Simulation summary

compound, symmetry, case, functional, remark, result, measured
trigonal NbLiO₃, -, "(11-20) face, 7.8 Å thick film", DFT (PBE), -, EA 4.12 eV, NbLiO3 (R3c): electron affinity 1.5 eV
AgCdSb, F-43m, -, DFT (PBE), -, unit-cell edge length a 6.688 Å; crystal density 7.595 g cm⁻³; average nearest-neighbor distance ⟨d_NN⟩ 2.896 Å; avg. distance from Ag to its 8 NNs 2.896 Å, -
Ga₂PAs, C2, "V_P⁰ (site 1 of 3), 36 atoms per supercell", DFT (PBE), -, "avg. 1NN radial relaxation around the defect (+ outward, − inward) -0.178 Å; maximum host-atom displacement Δr_max 0.320 Å", -
Zr₂HfN₃, I4/mmm, "(001) face, 13.7 Å thick film", SevenNet-l3i5 (machine-learned potential), -, surface energy σ 1.33 J/m2, -
AlGa₂AsSb₂, P3m1, "Si_Sb (next to 3 Al and 1 Ga), 1 out of 8", DFT (PBEsol), -, unit-cell edge length a 4.198 Å; unit-cell parameter c 10.32 Å; average distance from the impurity site to the 4 nearest atoms 2.425 Å; per-atom volume change ΔV/V_0 -2.268 %, -
TiWC₂, R-3m, "V_W⁰, 28 atoms per supercell", DFT-LDA, -, DOS within ~0.4 eV of E_F 0.310 states/eV per atom, -
Ni₂CoFe₂Mn, P2/m, "(001) face, 6.1 Å thick film", DFT-LDA, doubtful: it includes the strain energy of another functional's geometry, surface energy σ 2.41 J/m2, -
ZrHfO₄, I4₁/a, "(110) face, 7.1 Å thick film", vdW-DF-C09, -, ionization energy 5.86 eV, -
NbTiO₄, I-4m2, "(100) face, 7.8 Å thick film", RPBE, -, DOS within ~0.2 eV of E_F 0.171 states/eV per atom, -
Al4PAs3, Cm, "(010) surface, 7.9 Å film", r2SCAN meta-GGA, -, ionization energy 5.86 eV, -
Hf4CoIr3Sb4, P-43m, "Bi substituting for Sb, 1 in 8", HSE06 hybrid DFT, -, calculated largest energy gap near the Fermi level 1.576 eV; calculated E_LUMO − E_HOMO 1.576 eV, -
LiSbSe₂, Cm, "(010) face, 5.6 Å thick film", HSE06@PBE, -, calculated lowest direct band-gap energy E_dir 0.536 eV, -
IrLaP, I4₁md, -, r2SCAN meta-GGA, doubtful: it includes the strain energy of another functional's geometry, heat of formation -1.34 eV atom⁻¹, -
CdI2-type IrTe₂, -, -, DFT (PBE), -, heat of formation -0.26 eV atom⁻¹, -
Mo₃NbAs₄, Pm, "Ge_As (site 1 of 4), 1 in every 16, with -1% equibiaxial strain parallel to (001) in the ordered crystal's frame", PET-MAD-S 1.6 (machine-learned potential), -, energy of substitution 0.54 eV, -
HgCd₂S₃, P3m1, "V_S⁰ (next to 4 Cd), 24-atom supercell under -1% (0001) biaxial strain ({111} of the parent cubic lattice)", HSE06 hybrid DFT, -, calculated largest energy gap near the Fermi level 1.367 eV; calculated E_LUMO − E_HOMO 1.367 eV, -